Calculated properties

Crystal & Method & Remark & Result \\
\hline
orthorhombic PbBr$_2$(100)/cubic SrSe(100) interface & r2SCAN+rVV10 & - & work of separation W$_{sep}$ 0.584 J/m^2; shortest nearest-neighbour distance across the interface 2.85 Å; interfacial dipole 1.93 eV \\
F-43m CdTe(110) on R-3c InF3(01-12) & r2SCAN+rVV10 & - & work of separation W$_{sep}$ 0.673 J/m^2; shortest nearest-neighbour distance across the interface 2.17 Å; interfacial dipole -0.644 eV \\
body-centered cubic Li(111)/L12 PaIr$_3$(111) interface, coincidence cell 2 & r2SCAN+rVV10 & - & work of separation W$_{sep}$ 2.36 J/m^2; shortest nearest-neighbour distance across the interface 2.55 Å; work function difference (Li minus PaIr$_3$) -1.54 eV \\
P6422 TaSi2(10-11) on Cmc21 Rb2S3(010) & r2SCAN+rVV10 & this method failed a lab check: work of separation & work of separation W$_{sep}$ 1.77 J/m^2 \\
tetragonal AlInAs$_2$(112) [zincblende (110)]/cubic InSb(110) interface & r2SCAN+rVV10 & - & work of separation W$_{sep}$ 0.627 J/m^2; shortest nearest-neighbour distance across the interface 2.65 Å; interfacial dipole 0.231 eV \\
orthorhombic FeP$_2$(101)/cubic ZnS(110) interface & r2SCAN+rVV10 & - & work of separation W$_{sep}$ 0.939 J/m^2; shortest nearest-neighbour distance across the interface 2.21 Å; interfacial dipole 0.00172 eV \\
2L-Pb$_3$As$_2$Te$_6$ & r2SCAN+rVV10 & this method failed a lab check: work of separation & ideal work of separation 0.375 J/m^2 \\
rhombohedral KDyS$_2$(0001)/cubic SiC$_2$N$_4$(100) interface & r2SCAN+rVV10 & - & work of separation W$_{sep}$ 0.336 J/m^2; shortest nearest-neighbour distance across the interface 2.76 Å; interfacial dipole -3.86 eV \\
body-centered cubic Na(100)/tetragonal Ta$_2$B(211) interface & r2SCAN+rVV10 & - & work of separation W$_{sep}$ 1.31 J/m^2; shortest nearest-neighbour distance across the interface 2.46 Å; work function difference (Na minus Ta$_2$B) -1.91 eV \\
P-6m2 MoC(10-10) on Im-3m W(110), fit 3 & r2SCAN+rVV10 & - & work of separation W$_{sep}$ 6.11 J/m^2; shortest nearest-neighbour distance across the interface 2.00 Å; work function difference (MoC minus W) 0.628 eV \\
rhombohedral KTbS$_2$(0001)/trigonal MgCl$_2$(0001) interface, coincidence cell 2 & r2SCAN+rVV10 & - & work of separation W$_{sep}$ 0.132 J/m^2; shortest nearest-neighbour distance across the interface 3.14 Å; interfacial dipole -0.206 eV \\
Fm-3m Ir2P(111) on Fm-3m BaSe(100) & r2SCAN+rVV10 & this method failed a lab check: work of separation & work of separation W$_{sep}$ 1.20 J/m^2 \\